| Formula | Space group | Case | Theory | Remark | Result |
|---|---|---|---|---|---|
| monoclinic ZrO2 | P21/c | vacancy of O next to interstitial H, charge -1, on the O site with 4 Zr at 2.15 to 2.27 Å | r²SCAN | - | Bader charge on a single Zr atom at 2.9 Å from the defect centre 2.17 e; Bader charge on a single O atom at 2.9 Å from the defect centre -1.32 e; Bader charge on a single O atom at 3.0 Å from the defect centre -1.37 e; Bader charge on a single O atom at 3.1 Å from the defect centre -1.30 e; net Bader charge of one oxygen atom located 3.2 Å from the center of the defect, for the lower-valued of 2 kinds of site there -1.38 e; O QTAIM charge (single atom, 3.2 Å from the defect centre, higher-valued of 2 site types there) -1.29 e |
| one Zr adatom on unsupported graphene with a divacancy whose 4 edge carbons are replaced in alternation by N and O | - | where the atom settles on the sheet | r2SCAN+rVV10 | - | q_Bader(Zr) 2.28 e; atomic moment of zirconium by Hirshfeld analysis 0.00 Bohr magnetons; N↑ − N↓ 0 Bohr magnetons; minimum Zr–O distance 1.99 Å; minimum Zr–N distance 2.08 Å; minimum Zr–C distance 2.29 Å |
| an extra Zr atom in amorphous Ta2N | - | relaxed from the largest voids, mean over sites | r²SCAN | a learned potential made the glass | Bader partial charge of zirconium at rest, not at the saddle point 1.48 e; Bader volume of Zr at its equilibrium site 13.1 Å3; m_Zr at the local minimum 0.0 Bohr magnetons; nearest-neighbor distance of Zr in the relaxed structure 2.22 Å |
| ordered Hf0.5Zr0.5O2 | Pc | Si-for-Hf substitution paired with an O interstitial, ferroelectric orthorhombic phase with alternating (001) planes of Hf and Zr, q = +2, at the O site neighboring 2 Hf at 2.13–2.25 Å and 2 Zr at 2.13–2.26 Å | r²SCAN | - | mean Bader charge per atom for 2 Zr atoms lying 2.7 Å from the defect center 2.66 e; Bader charge on a single O atom at 2.9 Å from the defect centre -1.34 e; Bader charge on a single O atom at 3.0 Å from the defect centre -1.51 e; QTAIM charge on one O atom 3.1 Å away from the defect center (3rd highest of the 3 different values there) -1.51 e; Bader charge of O (mean over 2 atoms 3.1 Å from the defect's centre, the 2nd highest in value of 3 sorts there) -1.32 e; net Bader charge on a single O atom 3.1 Å from the defect centre, highest in value among 3 inequivalent sites there -0.74 e |